Simulation summary

1. sinoite (disilicon dinitride oxide), Bi_Si center: r2SCAN distance between Bi and its nearest neighbor N in the 0 charge state 2.12 Å, magnitude of the Bi displacement from its lattice site for defect charge 0 0.43 Å, distance between Bi and its nearest neighbor N in the -1 charge state 2.18 Å, magnitude of the Bi displacement from its lattice site for defect charge -1 0.65 Å, distance between Bi and its nearest neighbor O in the -4 charge state 2.45 Å, magnitude of the Bi displacement from its lattice site for defect charge -4 1.50 Å
2. amorphous phase of In-Ga-Zn-O with 3:2:1 cation stoichiometry, O atom (bonded to 1 In, 1 Ga and 1 Zn; 3.63 Å from the defect) at an O vacancy holding one H (charge -1; as H on metal; the missing O was bonded to 2 In and 1 Zn; nearest metals In at 2.0 Å, Zn at 2.3 Å, In at 2.5 Å, Ga at 2.8 Å and Ga at 3.4 Å): r2SCAN (remark: not checked against measurements; a learned potential made the glass; it may ionize in a larger cell; metals trap two of the electrons, and in HSE06 such forms are almost never as stable as charge +1; without the cell's charged background, about 0.2 eV higher per unit of positive charge; with the core hole its sign may differ) initial-state O 1s core-level shift (CLS) from the mean O binding energy in the defect-free film -0.31 eV, change in the atom's initial-state O 1s binding energy on introducing the defect 0.09 eV
3. gaseous Te(NH2)⁻, singlet, anion of: amidotellurium: ωB97X-D3(BJ) zero-point vibrational energy (ZPVE) 0.677 eV
4. free-standing α-Al2O3(0001) slab (corundum, R-3c) with 8 cation layers, indexed in a 4.8 × 4.8 × 13.0 Å basis, double-sided H2O adsorption, 1 per side per 20 Å² cell: r²SCAN+rVV10 (remark: this method missed its lab check) γ_surf (mean of both faces, relative to the crystal and free H2O at 0 K) 0.7 J m⁻², reaction energy per H2O taken up by the bare film (negative if exothermic) -1.774 eV
5. bare Cu(111), reaction OctSH → SH* + C8H17* (OctSH = 1-octanethiol), 1.48 nm² cell: RPBE//r²SCAN+rVV10 (remark: r2SCAN+rVV10 missed its lab check on barriers) activation energy from the adsorbed state 1.08 eV, transition-state level, with the zero of energy at the separated reactants 1.61 eV
6. free pair of neutral potassium and titanium atoms, zero of energy at infinitely separated atoms, lowest electronic state obtained: scalar-relativistic Hartree-Fock (remark: not checked against measurements) interatomic potential at 1.1 Å 63.50 eV, interatomic potential at 1.2 Å 45.15 eV, interatomic potential at 1.3 Å 32.60 eV, interatomic potential at 1.4 Å 23.60 eV, interatomic potential at 1.5 Å 17.06 eV, interatomic potential at 1.6 Å 12.38 eV
7. cubic SrBi3 (Pm-3m, No. 221), r2SCAN-optimized geometry: r²SCAN + spin-orbit coupling + Boltzmann transport with a constant mean free path (remark: the same calculation in r2SCAN missed its lab check; without dispersion, so weakly bound layers or chains may lie too far apart) single-band carrier concentration at 295 K from the absolute value of the mean RH 2.10 ×10²² cm⁻³, μ_Hall/ℓ (T = 295 K, MFP ℓ in nm) 1.83 cm² V⁻¹ s⁻¹
8. wurtzite aluminum nitride (P6_3mc, No. 186), Vac_Al center, μ_tot(q = -1) = 2 μB, μ_tot(q = -2) = 1 μB: r2SCAN (remark: from an extrapolated curve; such barriers missed their lab check, and real ones can be far lower) ΔEb for hole capture, q = -2 (classical, from potential energy curves along the configuration coordinate) 1.58 eV